Computed values

1. zirconium diselenide/PtTeSe bilayer: r2SCAN+rVV10 with HSE06 band edges (remark: this method failed a lab check: barrier for holes) valence band discontinuity ΔE_v (positive if higher in the bottom layer) 0.297 eV
2. Si0.15625Ge0.71875Sn0.125/Ge0.71875Si0.28125 interface on Ge(001): HSE06 + spin-orbit coupling valence band discontinuity ΔE_v (positive if higher in the first layer) 0.279 eV, theoretical band gap of the second layer 0.774 eV
3. film of nickel(001) on brookite-type titanium dioxide (110): r2SCAN+rVV10 (remark: this method failed a lab check: a work of adhesion's change between two substrates) W_sep 1.56 J/m2, W_ad (capped at 2γ_metal) 1.56 J/m2, angle of contact 118 degrees [lab value: Ni on TiO2: work of adhesion = 1.76 J/m² (liquid metal, sessile drop)]
4. SrAgP(10-10) on top of SiGe(110): r2SCAN+rVV10 with HSE06 band edges valence band discontinuity ΔE_v (positive if higher in the film) 0.131 eV, conduction band discontinuity ΔE_c (positive if higher in the film) 0.0653 eV